Simulation summary

| Formula | Space group | Case | Functional | Remark | Result |
|---|---|---|---|---|---|
| In5Ga3TeSe7 | Pm | - | PET-OMAD-S+D3(BJ) (machine-learned potential) | - | formation energy per atom -0.4 eV atom⁻¹ |
| L12 TiCo3 | - | - | DFT-r2SCAN | doubtful | net magnetic moment μ 0.7 μ_B/atom |
| cubic MgAg2Zn | Fm-3m | Au-for-Mg substitution, 1 out of 8 | DFT-HSE06 | doubtful | energy of substitution 0.6 eV |
| Cu | Fm-3m | Cr substituting for Cu, 1 in 27 | PBEsol+DMFT | - | largest paramagnetic-state d-shell local moment at long times 3.931 μB; max. d-shell μ_inst 4.065 μB |
| AuAg6Zn2 | - | (110) surface slab, thickness ≈ 11 Å, indices referred to the ordered cell, In substituted for the outermost Ag | DFT-PBEsol | doubtful: the cells may differ in a second way, such as a distortion that only some of them made, so their differences needn't come from the stated change | WF 4.3 eV |
| NiAu3 | P4/mmm | Li substituting for Au (next to 12 Au), 1 in 24 | DFT-r2SCAN | - | average DOS within approximately ±0.4 eV of the Fermi level 0.846 states/eV per atom |
| orthorhombic Th2Al2C3 | Pnnm | - | DFT-PBEsol | - | average DOS within approximately ±0.4 eV of the Fermi level 0.190 states/eV per atom |
| tetragonal MgC2 | P4_2/mnm | (110) facet, slab thickness = 13.9 Å | DFT-PBEsol | - | VBM depth below vacuum 6.3 eV |
| triclinic La3AuS6 | P-1 | (110) facet, slab thickness = 3.6 Å | EV93 | - | VBM depth below vacuum 4.9 eV |
| tetragonal Cd2SPo | I-42d | (110) facet, slab thickness = 4.4 Å | DFT-HSE06 | - | mean nearest-neighbor separation 2.574 Å; z_max − z_min of the slab's atomic positions 3.286 Å; min. internuclear distance 2.476 Å |
| stannite Cu2MnGeSe4 | - | neutral Se-on-Ge antisite defect, simulation box of 32 atoms | DFT-HSE06 | - | net spin magnetization integrated over the cell 20 μB; largest on-site spin moment 4.496 μB |
| Cd8Se5Te3 | P3m1 | neutral Te vacancy (site 1 of 3), 48-atom cell, from the pure elements | DFT-r2SCAN | - | formation energy E_f 2.6 eV |